DFT results

* clean (110) surface of tungsten, surface W atom (bonded to H and 10 W, and to C and Al of the adsorbate; 0.1 Å above the adsorbate-free surface's top heavy atom) beside reacted AlEt3 (split into C2H5Al (on W) and 2 × C2H5 (on W)), coverage 0.88 per nm²: r²SCAN on r²SCAN+rVV10 geometries (remark: other products may be lower) ground-state Bader charge of W 0.12 e, Q$_{Bader}$ of W (final state, incl. core-hole charge) -0.49 e